Calculated properties

| Formula | System | Method | Remark | Zero-frequency relative permittivity along a | Static relative permittivity along the b axis | Static dielectric constant along c |
|---|---|---|---|---|---|---|
| LaErO3 perovskite | equilibrium Pnma lattice, pseudocubic a, b, c from shortest to longest, single domain under constant strain at 0 K | PBEsol | - | 30.7 | 30.7 | 50.6 |
| perovskite BaZrO3 | stress-free, space group I4/mcm, pseudocubic axes a ≤ b ≤ c, single domain at 0 K and fixed strain | r2SCAN+rVV10 with its own Born charges and ε∞ | its symmetry isn't settled | 46.7 | 47.0 | 46.3 |
| rs-SrO | stress-free, space group Fm-3m, pseudocubic axes a ≤ b ≤ c, single domain at 0 K and fixed strain | r2SCAN+rVV10 with its own Born charges and ε∞ | - | 16.2 | 16.2 | 16.2 |
| anatase TiO2 with 2 Al for Ti and 1 O vacancy in 8 formula units | lowest arrangement found, (001) film at 0% biaxial strain, space group P-1, the ideal anatase cell's axes a ≤ b, single domain at 0 K and fixed strain | r2SCAN+rVV10 with its own Born charges and ε∞ | this method missed its lab check; the anatase cell is partly reconstructed | 15.1 | 20.7 | 17.7 |
| rock-salt MgO | stress-free, space group Fm-3m, pseudocubic axes a ≤ b ≤ c, single domain at 0 K and fixed strain | r2SCAN+rVV10 with its own Born charges and ε∞ | r2SCAN+rVV10 misses the rise in permittivity seen in real (Be,Mg)O films | 9.19 | 9.19 | 9.19 |
| anatase-type GeO2 | stress-free, space group I41/amd, the ideal anatase cell's axes a ≤ b, single domain at 0 K and fixed strain | LDA | the same calculation in r2SCAN+rVV10 missed its lab check | 12.3 | 12.3 | 8.24 |
| TiO2:Al,H (rutile, 2 Al_Ti + 2 H_i in 8 f.u.) | stress-free P1 phase, most stable arrangement tested, ideal rutile frame with a ≤ b, single-domain state at fixed strain and 0 K | r2SCAN+rVV10 with its own Born charges and ε∞ | this method missed its lab check; undoped rutile TiO2 comes out much too soft | 37.6 | 44.6 | 67.3 |
| BiAlO3 perovskite | monodomain R3c crystal, stress-free lattice, a ≤ b ≤ c in the pseudocubic frame, fixed-strain values at 0 K | r2SCAN+rVV10 with PBEsol's Born charges and ε∞ | not checked against measurements; the cell is polar, so this may be a frozen ferroelectric's response | 53.8 | 53.8 | 53.8 |
| perovskite-type SrTiO3 with 2 Gd and 1 vacancy, both on the Sr sublattice, per 4 formula units | most favorable arrangement found, cell and ions relaxed, space group Pm, pseudo-cubic axes with a ≤ b ≤ c, monodomain fixed-strain response at 0 K | r2SCAN+rVV10 with its own Born charges and ε∞ | this method missed its lab check; the cell is polar, so this may be a frozen ferroelectric's response; omits the quantum motion that keeps real SrTiO3 non-polar | 53.5 | 34.6 | 85.5 |
| perovskite BaSnO3 | stress-free, space group Pm-3m, pseudocubic axes a ≤ b ≤ c, single domain at 0 K and fixed strain | r2SCAN+rVV10 with PBEsol's Born charges and ε∞ | - | 18.3 | 18.3 | 18.3 |
| LaGaO3 perovskite | equilibrium Pnma lattice, pseudocubic a, b, c from shortest to longest, single domain under constant strain at 0 K | r2SCAN+rVV10 with PBEsol's Born charges and ε∞ | - | 24.7 | 27.3 | 27.3 |
| rutile TiO2 with 1 Al for Ti and 1 Ta for Ti in 8 formula units | lowest arrangement found, (110) film clamped to the lattice of SnO2, space group Cm, the ideal rutile cell's axes a ≤ b, single domain at 0 K and fixed strain | r2SCAN+rVV10 with its own Born charges and ε∞ | this method missed its lab check; functionals give different space groups; for one orientation of the dopants; the cell is polar, so this may be a frozen ferroelectric's response; undoped rutile TiO2 comes out much too soft | 77.4 | 77.4 | 86.6 |